| compound | system | functional | remark | highest local vibrational mode frequency of the defect (harmonic, frozen host) [cm⁻¹] | net Bader charge of that fluorine atom [e] |
|---|---|---|---|---|---|
| F at an interstitial site in low-density amorphous InGaZnO₄, ρ = 5.24 g cm⁻³ | charge state -1, F⁻ ion bound to Zn (1.96 Å) and Zn (2.07 Å) | DFT-r2SCAN | a learned potential made the glass | 371 | -0.78 |